DFT results

- diamond-cubic Ge, substitutional As atom, lowest formation energy configuration for each q: DFT-r2SCAN isotropic principal value of the elastic dipole (positive if it expands the crystal) (charge +1, Fermi level at the valence band top) 1.3 eV
- diamond cubic Si [Fd-3m], interstitial Ca, in its lowest form at each charge: DFT-r2SCAN isotropic principal value of the elastic dipole (positive if it expands the crystal) (charge +2, Fermi level at the valence band top) 14.9 eV
- zinc blende SiGe, Se incorporated on the Si sublattice, ordered alloy, ground-state structure in each charge state: DD-r2SCAN (remark: not checked against measurements) isotropic principal value of the elastic dipole (positive if it expands the crystal) (charge +1, Fermi level at the valence band top) 5.2 eV
- L12 Al₃Sc [Pm3̄m], Li incorporated on the Sc sublattice: DFT-PBEsol (remark: not checked against measurements) isotropic principal value of the elastic dipole (positive if it expands the crystal) -1.1 eV
- cubic GaAs, As antisite on the Ga site, lowest formation energy configuration for each q: DFT-r2SCAN isotropic principal value of the elastic dipole (positive if it expands the crystal) (charge +1, Fermi level at the valence band top) 4.0 eV
- zinc-blende InP [F-43m], C on P's site, in its lowest form at each charge: DFT-HSE06 isotropic principal value of the elastic dipole (positive if it expands the crystal) (charge -1, Fermi level at the valence band top) -9.7 eV
- Au [Fm-3m], Ge on Au's site: DFT-r2SCAN (remark: the same calculation in PBEsol missed its lab check) isotropic principal value of the elastic dipole (positive if it expands the crystal) 0.6 eV
- rock-salt TaC [Fm-3m], Cr on Ta's site: RPBE (remark: not checked against measurements) isotropic principal value of the elastic dipole (positive if it expands the crystal) -5.9 eV
- NiSi2 [Fm-3m], Ru on Ni's site: DFT-r2SCAN (remark: not checked against measurements) isotropic principal value of the elastic dipole (positive if it expands the crystal) 3.4 eV
- Ni [Fm-3m], Mg on Ni's site: RPBE (remark: this method missed its lab check) isotropic principal value of the elastic dipole (positive if it expands the crystal) 5.5 eV
- cubic Pt [Fm3̄m], substitutional Mn atom: RPBE (remark: the same calculation in PBEsol missed its lab check) isotropic principal value of the elastic dipole (positive if it expands the crystal) -2.1 eV
- rock salt ZrN, In incorporated on the Zr sublattice: DFT-r2SCAN (remark: not checked against measurements) isotropic principal value of the elastic dipole (positive if it expands the crystal) 2.9 eV